Q: What does DFT (r2SCAN) give for the (331) surface plane of CoNi<sub>6</sub>Ge in Fm-3m?
A: The specific surface energy is 2.25 J/m².

Task: estimate the the study of adsorption in HSE06 (starting from r2SCAN+rVV10's structures) result for the (100) surface plane of Cu<sub>3</sub>TaTe<sub>2</sub>Se<sub>2</sub> in F-43m.
Answer: HSE06-calculated oxygen adsorption energy ΔE_O 1.44 eV, HSE06-calculated sulfur adsorption energy ΔE_S 0.86 eV and HSE06 adsorption energy of O relative to that of S 0.58 eV

Task: estimate the r2SCAN+rVV10 result for CdCl<sub>2</sub> in R-3m.
Answer: shear modulus 12 GPa and E 30 GPa

Q: What does DFT (r2SCAN) give for the (001) surface of RbK2VO4 in Pnma?
A: The specific surface energy is 0.42 J/m².

Q: What does r2SCAN+U+rVV10 give for Cu<sub>2</sub>Ge<sub>3</sub>O<sub>8</sub> in C2/m?
A: The maximum local magnetic moment is 0.73 μB, the saturation magnetic polarisation J<sub>s</sub> is 0.00 T and the energy gain of the FM state over the most stable alternative spin configuration is -3 meV per magnetic atom.

Task: estimate the r2SCAN, against HSE06's band edges result for interstitial Na in ilmenite-type ZnSiO3 in R-3.
Answer: E<sub>C</sub> − E<sub>D</sub> 0.23 eV and depth ΔE of the deepest defect level from the closer of E<sub>c</sub> and E<sub>v</sub> 0.23 eV

Task: estimate the DFT (r2SCAN) result for Be<sub>2</sub>GaGe<sub>2</sub>N<sub>5</sub> in P2<sub>1</sub>.
Answer: mass per unit volume 5.23 g/cm3, energy relative to competing phases 18 meV atom⁻¹ and cohesion energy 4.94 eV atom⁻¹

Q: What does r2SCAN+rVV10 give for KNb6Ga2Sn2Sb4 in P6/mmm?
A: The magnetic moment is 0.00 Bohr magnetons per atom.